First-principles data

With r²SCAN, we obtain for Na on In's site in bixbyite In2O3 in Ia-3 (charge 0, on the In site with 6 O at 2.13 to 2.23 Å, atom: In with 5 O at 2.08 to 2.21 Å, 3.4 Å from the defect) a net Bader charge on In in the ground state of 1.88 e and a change in In Bader charge relative to the perfect crystal of -0.06 e.
Calculations on an In atom (in Cl2In; bonded to 2 Cl, and to 3 Ir of the surface) of reacted InCl3 (split into Cl2In (on Ir) and Cl (on Ir)) on bare Ir(111) surface (at a coverage of 0.98/nm²) with r2SCAN on r2SCAN+rVV10 geometries (remark: other products may be lower) yield a net Bader charge of the indium atom in the ground state of 1.16 e, a final-state Bader charge of In, including the core-hole charge of 1.26 e and a gain in QTAIM electron population of the adsorbate due to the core hole (exaggerates the charge transfer) of 0.90.
Calculations on a vacancy of In next to a vacancy of O in InGaZnO4 in P2/m (Ga and Zn ordered in rows, charge -1, on the O site with 1 Zn at 1.98 Å and 3 In at 2.15 to 2.17 Å and the In site with 6 O at 2.15 to 2.21 Å, atom: In with 5 O at 2.08 to 2.23 Å, 2.4 Å from the defect) with r²SCAN yield a net Bader charge on In in the ground state of 1.87 e and a change in In Bader charge relative to the perfect crystal of -0.07 e.
With r²SCAN, we obtain for the H interstitial neighboring a P monovacancy in zinc-blende InP (charge +2, atom: In with 3 P at 2.50 to 2.51 Å, 3.0 Å from the defect) a net Bader charge on In in the ground state of 0.79 e and a change in In Bader charge relative to the perfect crystal of -0.03 e.
With r2SCAN+rVV10, we obtain for one indium atom on free-standing monolayer 1H-MoS2 with a vacancy of one molybdenum and three of its sulfur neighbours (cut from the upper face) (adatom site after deposition from below) a QTAIM charge of In of 0.58 e, a m_Hirshfeld(In) of 0.07 μ_B, a total spin magnetic moment of 1 μ_B, a minimum In–S separation of 3.00 Å and a minimum In–Mo separation of 3.40 Å.
Calculations on an In atom (in CH3In; bonded to C, and to 3 Ru of the surface) of reacted InMe3 (split into CH3In (on Ru) and 2 × CH3 (on Ru)) on (2×2)-O/Ru(0001) (0.25 ML, hcp hollow) (at a coverage of 0.99/nm²) with r2SCAN on r2SCAN+rVV10 geometries (remark: other products may be lower) yield a net Bader charge of the indium atom in the ground state of 0.89 e, a final-state Bader charge of In, including the core-hole charge of 0.91 e and a gain in QTAIM electron population of the adsorbate due to the core hole (exaggerates the charge transfer) of 0.98.
Calculations on In_Ag at the (111) intrinsic stacking fault in cubic Ag in Fm-3m, No. 225 with r2SCAN (VASP) yield a QTAIM charge of In in the site adjacent to the fault plane of 0.5 e, a minimum In–Ag separation for the site nearest the fault plane of 2.926 Å, an off-center displacement of In at the site closest to the fault plane of 0.00 Å, an indium Bader net charge away from the fault (bulk-like site) of 0.5 e, a d_min(In–Ag) far from the fault of 2.926 Å and an off-center displacement of In far from the fault of 0.00 Å.
Calculations on In single atom on a free-standing 1H-MoTe2 monolayer with a single O-for-Te substitution in the top Te layer (adatom site after deposition from below) with r2SCAN+rVV10 yield a QTAIM charge of In of 0.54 e, a m_Hirshfeld(In) of 0.01 μ_B, a total spin magnetic moment of 1 μ_B and a minimum In–Te separation of 3.11 Å.
With r²SCAN, we obtain for one additional In atom in a low-density amorphous SiO2 network (charge state +2, ground-state site in each structural model, averaged over models) (remark: the glass is a bond-switching model) a QTAIM charge of In of 1.48 e and a total spin magnetic moment of 1 μ_B.
With r²SCAN, we obtain for an In atom dissolved interstitially in amorphous SiOCN with 11% H content (charge state 0, ground-state site in each structural model, averaged over models) (remark: the glass is a bond-switching model) a QTAIM charge of In of 0.40 e and a total spin magnetic moment of 1 μ_B.
Calculations on isolated In atom on free-standing monolayer h-BN with a four-atom hole (one N and its 3 neighbours) passivated by one H on each of its 6 rim atoms (adsorbed state, relaxed) with r2SCAN+rVV10 yield a QTAIM charge of In of 0.10 e, a m_Hirshfeld(In) of 0.72 μ_B, a total spin magnetic moment of 1 μ_B, a minimum In–H separation of 2.65 Å, a minimum In–N separation of 3.19 Å and a minimum In–B separation of 3.32 Å.
Calculations on In adatom on free-standing graphene with a hexavacancy (one six-membered ring missing) whose 6 rim atoms are replaced by O (adsorbed state, relaxed) with r2SCAN+rVV10 yield a QTAIM charge of In of 0.91 e and a minimum In–O separation of 2.85 Å.
With r²SCAN, we obtain for In_Ta in a-Ta36Si14N50 (average over sites) (remark: a learned potential made the glass) a QTAIM charge of In of 1.01 e, a QTAIM atomic volume of In of 14.0 Å³, a magnetic moment of In of 0.0 μ_B and a distance from In to its nearest neighbor of 2.21 Å.